gallium mononitride (GaN), defect pair of a substitutional zinc impurity at the gallium site and the nitrogen vacancy, charge +1, spin 1/2, about Cs symmetry, nucleus: Ga with 3 N at 1.89 Å, 3.51 Å from the atom with the most spin
functional: r2SCAN on HSE06 geometries
remark: this charge is never the stable one
⁶⁹Ga quadrupole coupling constant: 84.8 MHz
integrated spin magnetization in the atom's Voronoi volume: 0.135 electrons